Calculated properties

gaseous Ir(OH), name: hydroxoiridium; ωB97M-V//ωB97X-D3(BJ) (remark: a ground state's spin is unsure); Ir 6s share of the extra electron's orbital in the relaxed anion 42 %; Ir 5d share of the extra electron's orbital in the relaxed anion 21 %; O 2p share of the extra electron's orbital in the relaxed anion 16 %; share of the extra electron's orbital in the relaxed anion that lies outside the free atoms' occupied shells 19 %; root-mean-square radius of the extra electron's orbital in the relaxed anion 2.0 Å